First-principles data

1. CsCl-type CoBe, neutral Co-on-Be antisite, 32-atom simulation cell: DFT-PBE mean outward displacement of first-shell atoms from the defect site 0.046 Å, maximum atomic displacement in the host lattice 0.046 Å
2. TaNb2C3 (P2/m), neutral C vacancy (site 3 of 4), 24-atom cell: DFT (r2SCAN) mean outward displacement of first-shell atoms from the defect site 0.043 Å, maximum atomic displacement in the host lattice 0.055 Å
3. C49 hafnium digermanide, neutral Ge monovacancy (6-fold site), 30-atom simulation cell: DFT-PBEsol mean outward displacement of first-shell atoms from the defect site -0.093 Å, maximum atomic displacement in the host lattice 0.368 Å
4. perovskite KMgF3 (Pm-3m), neutral Mg vacancy, 40-atom cell: DFT-PBEsol mean outward displacement of first-shell atoms from the defect site 0.084 Å, maximum atomic displacement in the host lattice 0.118 Å